First-principles data

At the r2SCAN+rVV10 level, ZnEt2 adsorbed on hydroxylated monoclinic ZrO2(001), with 7.5 bridging OH per nm² (0.93 intact molecules per nm²) shows a closest bonding distance of adsorbate Zn to surface O of 2.18 Å and a largest Δd(Zn-C) on adsorption of 0.052 Å.